Simulation summary

Crystal  Space group  Method  Calculated lowest direct bandgap [eV]
tetragonal thallium cadmium chloride Tl3Cd2Cl7  I4/mmm  HSE06  3.949